crystal & space group & system & functional & result \\
\hline
ErFe₂Ge₂ & No. 139 & (103) surface, Fe-terminated, with Ge beneath & r2SCAN meta-GGA & Fe surface-atom displacement along the outward normal, referenced to the slab center -0.46 Å \\
ZrTi4N & C2/c & (20-1) surface, ending in half a plane of N over ZrTi4 & r2SCAN meta-GGA & N surface-atom displacement along the outward normal, referenced to the slab center -0.37 Å \\
Cu₂Ge₂Sm & No. 139 & (103) surface, Cu-terminated, with Ge beneath & r2SCAN meta-GGA & Cu surface-atom displacement along the outward normal, referenced to the slab center -0.39 Å \\
Y2V2O7 & P-1 & (01-1) surface, ending in O over 2 V & r2SCAN+U & O surface-atom displacement along the outward normal, referenced to the slab center 1.12 Å \\
Y$_4$GeS$_3$ & I4/mmm, no. 139 & (100) surface, Y$_4$GeS$_3$ termination above Y$_4$GeS$_3$ & r2SCAN meta-GGA & Y surface-atom displacement along the outward normal, referenced to the slab center -0.15 Å; Ge surface-atom displacement along the outward normal, referenced to the slab center 0.26 Å; S surface-atom displacement along the outward normal, referenced to the slab center 0.04 Å \\
TlSmSe2 & R-3m & (10-110) surface, ending in Se over TlSm & r2SCAN+rVV10 & Se surface-atom displacement along the outward normal, referenced to the slab center -0.08 Å \\
baylissite (K$_2$Mg(CO$_3$)$_2$·4H$_2$O) & - & (10$\bar{1}$) surface, H termination above H, O$_2$H$_2$, O and KC & r2SCAN+rVV10 & H surface-atom displacement along the outward normal, referenced to the slab center 0.07 Å \\
InLa$_3$Te$_2$ & Immm, no. 71 & (001) surface, LaTe termination above LaIn & r2SCAN+rVV10 & Te surface-atom displacement along the outward normal, referenced to the slab center 0.06 Å; La surface-atom displacement along the outward normal, referenced to the slab center -0.20 Å \\
Au$_2$LaF$_8$ & I422, no. 97 & (112) surface, F termination above F and F & r2SCAN meta-GGA & F surface-atom displacement along the outward normal, referenced to the slab center 0.31 Å \\
PdLa$_2$As$_2$ & P6$_3$/mmc, no. 194 & (10$\bar{1}$0) surface, As (out of La$_2$As) termination above 2 La (out of La$_2$As) and Pd$_2$As$_2$ & r2SCAN+rVV10 & As surface-atom displacement along the outward normal, referenced to the slab center -0.18 Å \\
AlFe$_2$O$_4$ spinel & Fd$\bar{3}$m, no. 227 & (100) surface, a half-occupied layer of Fe$_2$O$_4$ termination above Al & r2SCAN meta-GGA & Fe surface-atom displacement along the outward normal, referenced to the slab center -0.48 Å; O surface-atom displacement along the outward normal, referenced to the slab center 0.21 Å \\
AuNiBa$_3$ & C2/m, no. 12 & (20$\bar{1}$) surface, Ba termination above Ba, Ba and Ni & r2SCAN+rVV10 & Ba surface-atom displacement along the outward normal, referenced to the slab center -0.06 Å \\
ZnMgLa$_2$S$_5$ & Cmc2$_1$, no. 36 & (010) surface, S termination above Mg & r2SCAN meta-GGA & S surface-atom displacement along the outward normal, referenced to the slab center 0.10 Å \\
shandite SnInCo$_3$S$_2$ & - & (01$\bar{1}$5) surface, a half-occupied layer of CoSn termination above S & r2SCAN meta-GGA & Sn surface-atom displacement along the outward normal, referenced to the slab center -0.17 Å; Co surface-atom displacement along the outward normal, referenced to the slab center -0.25 Å \\
BiScO3 & R3c & (11-20) surface, ending in O over O and O & r2SCAN meta-GGA & O surface-atom displacement along the outward normal, referenced to the slab center -0.50 Å \\
PtSbSe & P2$_1$3, no. 198 & (100) surface, SbSe termination above 2 Pt & r2SCAN meta-GGA & Se surface-atom displacement along the outward normal, referenced to the slab center -0.06 Å; Sb surface-atom displacement along the outward normal, referenced to the slab center 0.06 Å \\
SiO2 & C2/m & (010) surface, ending in O over 2 Si & r2SCAN meta-GGA & O surface-atom displacement along the outward normal, referenced to the slab center -0.26 Å \\
SrTeO$_3$ & P2$_1$/c, no. 14 & (100) surface, O termination above Te & r2SCAN meta-GGA & O surface-atom displacement along the outward normal, referenced to the slab center -0.18 Å \\
Ti$_6$N & P$\bar{3}$1m, no. 162 & (2$\bar{1}$$\bar{1}$1) surface, 3 Ti termination above N & r2SCAN meta-GGA & Ti surface-atom displacement along the outward normal, referenced to the slab center -0.09 Å \\
Mg$_6$Si$_2$N & Fm$\bar{3}$m, no. 225 & (111) surface, Mg$_3$Si termination above N & r2SCAN meta-GGA & Mg surface-atom displacement along the outward normal, referenced to the slab center -0.07 Å; Si surface-atom displacement along the outward normal, referenced to the slab center 0.06 Å \\
Sc$_3$Te$_4$ & C2/m, no. 12 & (20$\bar{1}$) surface, Te termination above Sc & r2SCAN+rVV10 & Te surface-atom displacement along the outward normal, referenced to the slab center 0.05 Å \\
InZnMg$_2$ & P4/mmm, no. 123 & (100) surface, a half-occupied layer of ZnIn termination above 2 Mg & r2SCAN meta-GGA & Zn surface-atom displacement along the outward normal, referenced to the slab center -0.26 Å; In surface-atom displacement along the outward normal, referenced to the slab center 0.01 Å \\
Pt2Si & I4/mmm & (001) surface, ending in half a plane of Si over 2 Pt & r2SCAN meta-GGA & Si surface-atom displacement along the outward normal, referenced to the slab center -0.36 Å \\
IrYO$_4$ & P2$_1$/c, no. 14 & (10$\bar{1}$) surface, a half-occupied layer of O termination above a half-occupied layer of O and O & r2SCAN meta-GGA & O surface-atom displacement along the outward normal, referenced to the slab center -0.32 Å \\
AgYBaSe$_2$S & Cmcm, no. 63 & (001) surface, a half-occupied layer of BaAgS termination above Se & r2SCAN+rVV10 & Ba surface-atom displacement along the outward normal, referenced to the slab center -0.43 Å; S surface-atom displacement along the outward normal, referenced to the slab center 0.05 Å; Ag surface-atom displacement along the outward normal, referenced to the slab center -0.13 Å \\
NaZn13-type Cu$_{13}$La & - & (111) surface, a half-occupied layer of La termination above 3 Cu & r2SCAN meta-GGA & La surface-atom displacement along the outward normal, referenced to the slab center -0.45 Å \\
Nb$_4$FeS$_8$ & P6$_3$/mmc, no. 194 & (0001) surface, a half-occupied layer of Fe termination above 4 S & r2SCAN meta-GGA & Fe surface-atom displacement along the outward normal, referenced to the slab center -0.35 Å \\
Ga$_4$Ti$_2$Zr & I4/mmm, no. 139 & (101) surface, 2 Ga termination above Ti & r2SCAN meta-GGA & Ga surface-atom displacement along the outward normal, referenced to the slab center -0.09 Å \\
La2Sb & I4/mmm & (101) surface, ending in half a plane of La over La and Sb & r2SCAN+rVV10 & La surface-atom displacement along the outward normal, referenced to the slab center -0.03 Å \\
Sn$_7$Ru$_3$ & Im$\bar{3}$m, no. 229 & (110) surface, a half-occupied layer of Sn termination above Ru & r2SCAN meta-GGA & Sn surface-atom displacement along the outward normal, referenced to the slab center -0.19 Å \\
Al$_7$Cu$_2$Y$_2$La & R$\bar{3}$m, no. 166 & (01$\bar{1}$2) surface, CuAl$_2$ termination above Y & r2SCAN meta-GGA & Cu surface-atom displacement along the outward normal, referenced to the slab center -0.26 Å; Al surface-atom displacement along the outward normal, referenced to the slab center -0.06 Å \\
anti-ReO3 Cu$_3$N & - & (100) surface, a half-occupied layer of Cu termination above Cu$_2$N & r2SCAN meta-GGA & Cu surface-atom displacement along the outward normal, referenced to the slab center -0.04 Å \\